TaPdCu (P-6m2, hexagonal)
functional: HSE06
θD^el: 299.9 K

Mg3Sc2Os (P4/mmm)
functional: PBEsol
density of states N(E) averaged over approximately EF ± 0.2 eV: 0.419 states/eV per atom